HSE06 predicts that MgSc₂Fe(110) [P4/mmm] (8.8-Å-thick slab) has a calculated band gap of 0.00 eV.
HSE06 gives VCoGe(100) [Pnma] (8.9-Å-thick slab) a calculated band gap of 0.00 eV.
r²SCAN predicts that MoGaO4 [I41/a] has a calculated band gap of 0.83 eV.
PBEsol gives BaPdAg2In4 [R-3m] a calculated band gap of 0.00 eV.